Crystal; Symmetry; Functional; Remark; Result
rhombohedral Ag1 I6 In1 Na1 Y1; R3, rhombohedral; HSE06; -; "hole mass (harmonic mean over directions) 1.692 m_e; energy of mixing from Na2YInI6 and Ag2YInI6 in the R3 structure 0.080 meV/atom"
monoclinic Al2 Au2 S1 Se3; C2, monoclinic; PBEsol; doubtful; hole mass (harmonic mean over directions) 0.902 m_e
monoclinic Be1 S3 Te1 Zn3; Cm, monoclinic; r2SCAN; -; "hole mass (harmonic mean over directions) 0.392 m_e; highest zone-centre vibration of the computed cell 500.9 cm⁻¹; energy of mixing from BeZn3Te4 and BeZn3S4 in the I-42m structure 47.41 meV/atom"
ScYN2; P4mm; r2SCAN; -; hole mass (harmonic mean over directions) 0.369 m_e
tetragonal barium tungsten sulfide BaWS4; I41/amd, tetragonal; PBEsol; -; "hole mass (harmonic mean over directions) 2.202 m_e; elastic constant C11 47.93 GPa; elastic constant C12 7.82 GPa; elastic constant C13 14.75 GPa; elastic constant C33 83.29 GPa"
rhombohedral Ba4 Cl1 H1 N2; R-3m, rhombohedral; vdW-DF3-opt2; doubtful; hole mass (harmonic mean over directions) 1.541 m_e
tetragonal Ge1 Mg4 O8 Si1; I-4, tetragonal; PBEsol; doubtful; hole mass (harmonic mean over directions) 3.540 m_e
CaMgS2; Cmcm; revTPSS; doubtful; hole mass (harmonic mean over directions) 0.533 m_e
tetragonal As1 O8 Sb1 Sc1 Y1; I-4m2, tetragonal; LDA; doubtful; hole mass (harmonic mean over directions) 2.742 m_e
monoclinic Cu2 Ga2 S3 Se1; C2, monoclinic; r2SCAN+D3(BJ)-ATM; -; "hole mass (harmonic mean over directions) 0.398 m_e; energy of mixing from CuGaSe2 and CuGaS2 in the I-42d structure 4.820 meV/atom"
monoclinic Ca2 Pb1 Se3 Sr1 Te1; Pm, monoclinic; PBEsol; doubtful; hole mass (harmonic mean over directions) 0.537 m_e
rhombohedral calcium magnesium selenide CaMgSe2; R3m, rhombohedral; AM05; -; "hole mass (harmonic mean over directions) 0.366 m_e; energy relative to the R-3m structure 70.92 meV/atom"
rhombohedral silver rhodium sulfide AgRhS2; R-3m, rhombohedral; PBEsol; -; hole mass (harmonic mean over directions) 0.886 m_e
cubic lithium zirconium iridium silicide LiZrIrSi; F-43m, cubic; MS2; -; hole mass (harmonic mean over directions) 0.668 m_e
Sr2Nb2O7; C2/m; SCAN+rVV10; doubtful; hole mass (harmonic mean over directions) 1.831 m_e
monoclinic lanthanum yttrium indium sulfide LaY3In4S12; Pm, monoclinic; PBEsol; -; "hole mass (harmonic mean over directions) 0.550 m_e; highest zone-centre vibration of the computed cell 320.8 cm⁻¹"
monoclinic magnesium zirconium oxide Mg2Zr3O8; C2/m, monoclinic; PBEsol; doubtful; hole mass (harmonic mean over directions) 1.813 m_e
rhombohedral Cd4 Se1 Te4 Zn1; R3m, rhombohedral; AM05; -; hole mass (harmonic mean over directions) 0.161 m_e
LaBiInS4Cl; Cm; r2SCAN+D3(BJ)-ATM; -; hole mass (harmonic mean over directions) 1.207 m_e
rhombohedral lithium niobium bismuth oxide Li2NbBiO6; R-3, rhombohedral; PBEsol; -; "hole mass (harmonic mean over directions) 1.974 m_e; shear modulus (Hill average) 77.54 GPa; Young's modulus (Hill average) 193.4 GPa; elastic constant C11 228.1 GPa; elastic constant C12 56.06 GPa"
trigonal barium nickel palladium oxide Ba2NiPdO6; P3m1, trigonal; PBEsol+U; -; "hole mass (harmonic mean over directions) 2.071 m_e; shear modulus (Hill average) 21.92 GPa; Young's modulus (Hill average) 59.64 GPa; highest zone-centre vibration of the computed cell 617.0 cm⁻¹; energy of mixing from BaNiO3 and BaPdO3 in the P63mc structure 5.726 meV/atom; Poisson's ratio (Hill average) 0.361"
tetragonal Cd2 Hg1 S2 Se1; I-4m2, tetragonal; EV93; -; hole mass (harmonic mean over directions) 0.273 m_e
rhombohedral scandium indium sulfide ScInS2; R-3m, rhombohedral; r2SCAN; -; hole mass (harmonic mean over directions) 0.292 m_e
orthorhombic Ge1 Hf2 O8 Sn1; Cmm2, orthorhombic; PBEsol; -; "hole mass (harmonic mean over directions) 1.863 m_e; shear modulus (Hill average) 103.5 GPa; Young's modulus (Hill average) 267.2 GPa; Poisson's ratio (Hill average) 0.291; longitudinal speed of sound in a polycrystal 6.607 km/s"
orthorhombic Ba1 F6 Ge2; Immm, orthorhombic; OFR2; -; hole mass (harmonic mean over directions) 2.062 m_e
triclinic potassium bismuth oxide K2Bi2O5; P1, triclinic; EV93; doubtful; hole mass (harmonic mean over directions) 3.993 m_e
rhombohedral S2 Sb2 Te1; R-3m, rhombohedral; HSE06+D3(BJ); doubtful; hole mass (harmonic mean over directions) 0.320 m_e
RbAlO2; I-42d; MS1; -; hole mass (harmonic mean over directions) 1.872 m_e
monoclinic Cl1 I3 Sb4 Te4; Cm, monoclinic; PBEsol+D3(BJ); -; hole mass (harmonic mean over directions) 0.523 m_e
tetragonal strontium copper chloride SrCuCl4; I4/mcm, tetragonal; HSE06; "not the ground state; doubtful"; hole mass (harmonic mean over directions) 0.955 m_e
monoclinic barium strontium calcium telluride BaSr2CaTe4; P2/m, monoclinic; r2SCAN; -; hole mass (harmonic mean over directions) 0.386 m_e
rhombohedral scandium gold oxide ScAuO2; R-3m, rhombohedral; LDA; -; hole mass (harmonic mean over directions) 0.327 m_e